First-principles data

r2SCAN+D4 predicts that monoclinic YBiO₂Cl₂ in P2₁/m has a lowest optical vibration at Γ of 79 cm⁻¹, a highest vibration at Γ, with the longitudinal shift of 577 cm⁻¹ and a least principal static permittivity of 8.31.
r²SCAN gives tetragonal SrN₂ in I4/mmm a lowest optical vibration at Γ of 246 cm⁻¹ and a highest vibration at Γ, without the longitudinal shift of 1566 cm⁻¹.
r2SCAN+rVV10 predicts that monoclinic Cd₂Sb₃I in C2/c has a lowest optical vibration at Γ of 27 cm⁻¹, a highest vibration at Γ, with the longitudinal shift of 189 cm⁻¹ and a mean frequency of the polar vibrations of 57 cm⁻¹.
r2SCAN+rVV10 predicts that monoclinic TlGeI₂Cl in Cm has a lowest optical vibration at Γ of 24 cm⁻¹, a highest vibration at Γ, with the longitudinal shift of 298 cm⁻¹ and a mean frequency of the polar vibrations of 34 cm⁻¹.
r2SCAN+rVV10 gives AgScS2 in Fd-3m a lowest optical vibration at Γ of 16 cm⁻¹ and a highest vibration at Γ, with the longitudinal shift of 354 cm⁻¹.
r2SCAN+rVV10 predicts that ThOTe in P4/nmm has a lowest optical vibration at Γ of 84 cm⁻¹, a highest vibration at Γ, with the longitudinal shift of 531 cm⁻¹, a lowest polar vibration of 109 cm⁻¹ and a static birefringence of 0.22.
r2SCAN+rVV10 predicts that hexagonal La₂Ni₂I in P6₃/mmc has a lowest optical vibration at Γ of -38 cm⁻¹ and a highest vibration at Γ, without the longitudinal shift of 219 cm⁻¹.
r2SCAN+rVV10 gives orthorhombic KAuSe in Pmma a lowest optical vibration at Γ of 29 cm⁻¹ and a highest vibration at Γ, with the longitudinal shift of 253 cm⁻¹.
r2SCAN+rVV10 predicts that cubic Rb₂SiF₆ in Fm-3m has a lowest optical vibration at Γ of 93 cm⁻¹ and a highest vibration at Γ, with the longitudinal shift of 793 cm⁻¹.
r2SCAN+rVV10 predicts that scheelite-type YVO₄ in I4₁/a has a lowest optical vibration at Γ of 154 cm⁻¹, a highest vibration at Γ, with the longitudinal shift of 925 cm⁻¹ and a mean frequency of the polar vibrations of 224 cm⁻¹.
r2SCAN+rVV10 predicts that trigonal AlSiCN in P3m1 has a lowest optical vibration at Γ of 257 cm⁻¹ and a highest vibration at Γ, with the longitudinal shift of 984 cm⁻¹.
r2SCAN+rVV10 predicts that wulfenite (PbMoO₄) in I4₁/a has a lowest optical vibration at Γ of 66 cm⁻¹, a highest vibration at Γ, with the longitudinal shift of 895 cm⁻¹ and a mean frequency of the polar vibrations of 93 cm⁻¹.
HSE06 predicts that AgBiO2 in R-3m has a lowest optical vibration at Γ of -48 cm⁻¹ and a highest vibration at Γ, without the longitudinal shift of 554 cm⁻¹.
r2SCAN+rVV10 predicts that orthorhombic BaAgBr₃ in Cmcm has a lowest optical vibration at Γ of 31 cm⁻¹, a highest vibration at Γ, with the longitudinal shift of 178 cm⁻¹ and a mean frequency of the polar vibrations of 55 cm⁻¹.
r2SCAN+rVV10 predicts that SiB2O5 in C2 has a lowest optical vibration at Γ of 64 cm⁻¹ and a highest vibration at Γ, with the longitudinal shift of 1526 cm⁻¹.
vdW-DF3-opt2 gives rhombohedral Li₄AgH₃ in R-3m a lowest optical vibration at Γ of 62 cm⁻¹ and a highest vibration at Γ, without the longitudinal shift of 1046 cm⁻¹.
r2SCAN+rVV10 gives trigonal Bi₂Ge₂S₅ in P-3m1 a lowest optical vibration at Γ of -97 cm⁻¹ and a highest vibration at Γ, with the longitudinal shift of 281 cm⁻¹.
r2SCAN+D4 gives smirnite (Bi₂O₂(TeO₃)) a lowest optical vibration at Γ of 31 cm⁻¹, a highest vibration at Γ, with the longitudinal shift of 769 cm⁻¹ and a least principal static permittivity of 16.62.
r2SCAN+rVV10 gives orthorhombic K₃Ti₂O₄F₃ in Fmm2 a lowest optical vibration at Γ of 82 cm⁻¹ and a highest vibration at Γ, with the longitudinal shift of 819 cm⁻¹.
r2SCAN+rVV10 predicts that SiO2 in I4/m has a lowest optical vibration at Γ of 52 cm⁻¹ and a highest vibration at Γ, with the longitudinal shift of 1273 cm⁻¹.
r2SCAN+rVV10 gives tetragonal Rb₂CdCl₂F₂ in I4/mmm a lowest optical vibration at Γ of 57 cm⁻¹ and a highest vibration at Γ, with the longitudinal shift of 375 cm⁻¹.
r2SCAN+rVV10 gives orthorhombic CsKSe₃ in Cmc2₁ a lowest optical vibration at Γ of 38 cm⁻¹ and a highest vibration at Γ, with the longitudinal shift of 258 cm⁻¹.
r2SCAN+D4 predicts that triclinic Te₂SeO₇ in P-1 has a lowest optical vibration at Γ of 62 cm⁻¹, a highest vibration at Γ, with the longitudinal shift of 1019 cm⁻¹ and a least principal static permittivity of 7.31.
r2SCAN+rVV10 predicts that beta-TeO₂ in Pbca has a lowest optical vibration at Γ of 29 cm⁻¹, a highest vibration at Γ, with the longitudinal shift of 773 cm⁻¹ and a least principal static permittivity of 8.18.